DFT results

OFR2 run on Ag4HgGe2S7 (Cc), Mn substitutional on Ag (site 2 of 4), sublattice concentration 1/8 (remark: doubtful: the moment doesn't fit the electron count, so bands are partly filled on this k-mesh) finished: total magnetization of the cell = 4.111 μ_B, max. atomic spin moment ms = 4.152 μ_B
r²SCAN run on RbGeFBr2 (P21/m), neutral Br vacancy, 40-atom cell finished: total magnetization of the cell = 1 μ_B